B2 TiZn [Pm-3m, cubic], +1.6% biaxial strain in the (001) plane, other dimensions held; DFT-PBEsol (remark: without LO-TO splitting); highest-frequency Γ mode without LO–TO splitting: 220 cm⁻¹